Computed values

Within B2GP-PLYP-D3(BJ)//ωB97X-D3(BJ), the O⁻ + RhBr2⁺ ion-pair channel of gas-phase RhOBr2 under electron impact (remark: not checked against measurements; a ground state's spin is unsure; spin-contaminated) is found to have a thermochemical threshold energy at 0 K of 12.33 eV.
Within CCSD(T)//ωB97X-D3(BJ), the dissociation of an isolated SbO2(OH) molecule into SbO(OH) and O⁻ upon capture of a free electron (remark: not checked against measurements) is found to have a thermochemical threshold energy at 0 K of 0.93 eV.
the gas-phase dissociative ionization e⁻ + AsH2(OiPr) → AsH2⁺ + OiPr + 2 e⁻ was studied in B2GP-PLYP-D3(BJ)//ωB97X-D3(BJ) (remark: not checked against measurements), where its thermochemical threshold energy at 0 K equals 12.24 eV.
the process ScCl2(NCO)(g) + e⁻ → ScCl(NCO)(g) + Cl⁺(g) + 2e⁻ was studied in B2GP-PLYP-D3(BJ)//ωB97X-D3(BJ) (remark: not checked against measurements), where its thermochemical threshold energy at 0 K equals 18.29 eV.
the Cl-loss channel forming WCl3(NH2)⁻ in DEA to gaseous WCl4(NH2) was studied in B2GP-PLYP-D3(BJ)//ωB97X-D3(BJ) (remark: not checked against measurements), where its thermochemical threshold energy at 0 K equals 1.62 eV.
the gas-phase dissociative ionization e⁻ + RhBr(CO)2 → RhBr(CO) + CO⁺ + 2 e⁻ was studied in ωB97M-V//ωB97X-D3(BJ) (remark: not checked against measurements), where its thermochemical threshold energy at 0 K equals 15.85 eV.
Within r²SCAN-D4//ωB97X-D3(BJ), the O-loss channel forming V(OH)2⁻ in DEA to gaseous VO(OH)2 (remark: not checked against measurements; a ground state's spin is unsure) is found to have a thermochemical threshold energy at 0 K of 6.38 eV.
the gas-phase dissociative electron attachment e⁻ + InH2(tBu) → InH2⁻ + tBu was studied in r²SCAN-D4//ωB97X-D3(BJ) (remark: not checked against measurements), where its thermochemical threshold energy at 0 K equals 0.57 eV.
the gas-phase dissociative ionization e⁻ + GaMe2(OH) → GaMe2⁺ + OH + 2 e⁻ was studied in CCSD(T)//ωB97X-D3(BJ) (remark: not checked against measurements), where its thermochemical threshold energy at 0 K equals 10.72 eV.
the gas-phase electron–CHF2OCH3 collision process yielding the CHF2OCH2⁺ fragment ion, a neutral H atom and 2 free electrons (parent molecule: difluoromethyl methyl ether) was studied in ωB97M-V//ωB97X-D3(BJ), where its thermochemical threshold energy at 0 K equals 11.92 eV.
Within CCSD(T)//ωB97X-D3(BJ), the gas-phase dissociative ionization e⁻ + SiFI → SiF + I⁺ + 2 e⁻ (remark: not checked against measurements) is found to have a thermochemical threshold energy at 0 K of 13.28 eV.
Within CCSD(T)//ωB97X-D3(BJ), the dissociation of an isolated SiF2(OH)2 molecule into SiF(OH)2 and F⁻ upon capture of a free electron (remark: not checked against measurements) is found to have a thermochemical threshold energy at 0 K of 3.76 eV.
the gas-phase dissociative electron attachment e⁻ + 4-MeC6H4NH2 → C7H7 (SMILES Cc1cc[c]cc1) + NH2⁻ (parent molecule: 4-methylaniline) was studied in B2GP-PLYP-D3(BJ)//ωB97X-D3(BJ) (remark: not checked against measurements), where its thermochemical threshold energy at 0 K equals 3.79 eV.
Within r²SCAN-D4//ωB97X-D3(BJ), the gas-phase dissociative electron attachment e⁻ + SnCl3(OMe) → SnCl2(OMe) + Cl⁻ (remark: not checked against measurements) is found to have a thermochemical threshold energy at 0 K of -0.10 eV.
Within PBE0-D3(BJ)//ωB97X-D3(BJ), the gas-phase dissociative ionization e⁻ + ZnCl2(PMe3) → ZnCl2 + PMe3⁺ + 2 e⁻ (remark: not checked against measurements) is found to have a thermochemical threshold energy at 0 K of 8.71 eV.
Within r²SCAN-D4//ωB97X-D3(BJ), the gas-phase dissociative ionization e⁻ + GaMe2(dmae) → GaMe(dmae) + CH3⁺ + 2 e⁻ (dmae: 2-dimethylaminoethoxo) (remark: not checked against measurements) is found to have a thermochemical threshold energy at 0 K of 13.17 eV.
the Cl-loss channel forming SnBr3⁻ in DEA to gaseous SnClBr3 was studied in PBE0-D3(BJ)//ωB97X-D3(BJ) (remark: not checked against measurements), where its thermochemical threshold energy at 0 K equals -0.51 eV.
Within PBE0-D3(BJ)//ωB97X-D3(BJ), dissociative electron capture by gaseous AlH2(NiPr2) to form the AlH2⁻ anion and neutral NiPr2 (remark: not checked against measurements) is found to have a thermochemical threshold energy at 0 K of 2.77 eV.
Within PBE0-D3(BJ)//ωB97X-D3(BJ), the dissociation of an isolated TiCl(NH2) molecule into Ti(NH2) and Cl⁻ upon capture of a free electron (remark: not checked against measurements) is found to have a thermochemical threshold energy at 0 K of 1.47 eV.
the gas-phase dissociative electron attachment e⁻ + GeH3Et → GeH3 + C2H5⁻ was studied in PBE0-D3(BJ)//ωB97X-D3(BJ) (remark: not checked against measurements), where its thermochemical threshold energy at 0 K equals 3.44 eV.
Within ωB97M-V//ωB97X-D3(BJ), dissociative electron capture by gaseous Sc(OH)3 to form the Sc(OH)2⁻ anion and neutral OH (remark: not checked against measurements) is found to have a thermochemical threshold energy at 0 K of 4.79 eV.
the dissociation of an isolated SiH2FBr molecule into SiH2F and Br⁻ upon capture of a free electron was studied in ωB97M-V//ωB97X-D3(BJ) (remark: not checked against measurements), where its thermochemical threshold energy at 0 K equals 0.89 eV.
the ionizing electron–SiH2(OSiH3) collision in the gas phase that yields the SiH2 cation, a neutral SiH3O fragment and 2 free electrons was studied in PBE0-D3(BJ)//ωB97X-D3(BJ) (remark: not checked against measurements), where its thermochemical threshold energy at 0 K equals 13.43 eV.
the gas-phase dissociative ionization e⁻ + HfMe(OMe) → Hf(OMe) + CH3⁺ + 2 e⁻ was studied in PBE0-D3(BJ)//ωB97X-D3(BJ) (remark: not checked against measurements), where its thermochemical threshold energy at 0 K equals 12.85 eV.
Within B2GP-PLYP-D3(BJ)//ωB97X-D3(BJ), the gas-phase dissociative electron attachment e⁻ + CuH(vtms) → CuH⁻ + SiMe3(vinyl) (vtms: vinyltrimethylsilane) (remark: not checked against measurements) is found to have a thermochemical threshold energy at 0 K of 1.01 eV.
Within B2GP-PLYP-D3(BJ)//ωB97X-D3(BJ), the gas-phase dissociative ionization e⁻ + RhO3 → RhO2 + O⁺ + 2 e⁻ (remark: not checked against measurements; the double hybrid and the other functionals disagree) is found to have a thermochemical threshold energy at 0 K of 15.36 eV.
Within ωB97M-V//ωB97X-D3(BJ), the gas-phase dissociative ionization e⁻ + LaCl3(NH3) → LaCl2(NH3) + Cl⁺ + 2 e⁻ (remark: not checked against measurements) is found to have a thermochemical threshold energy at 0 K of 18.65 eV.
Within PBE0-D3(BJ)//ωB97X-D3(BJ), the gas-phase dissociative ionization e⁻ + Ge(OH)(acac) → Ge(acac)⁺ + OH + 2 e⁻ (acac: acetylacetonato) (remark: not checked against measurements) is found to have a thermochemical threshold energy at 0 K of 9.74 eV.
the dissociation of an isolated YO(OH) molecule into Y(OH) and O⁻ upon capture of a free electron was studied in ωB97M-V//ωB97X-D3(BJ) (remark: not checked against measurements), where its thermochemical threshold energy at 0 K equals 4.53 eV.
Within PBE0-D3(BJ)//ωB97X-D3(BJ), the gas-phase dissociative electron attachment e⁻ + MoF6 → MoF5 + F⁻ (remark: not checked against measurements) is found to have a thermochemical threshold energy at 0 K of 0.38 eV.
the process SeHCl(g) + e⁻ → SeH(g) + Cl⁺(g) + 2e⁻ was studied in ωB97M-V//ωB97X-D3(BJ) (remark: not checked against measurements), where its thermochemical threshold energy at 0 K equals 15.48 eV.
Within B2GP-PLYP-D3(BJ)//ωB97X-D3(BJ), the gas-phase reaction e + Ir(CO)(N2) → N2⁺ + Ir(CO) + 2e (remark: not checked against measurements) is found to have a thermochemical threshold energy at 0 K of 16.74 eV.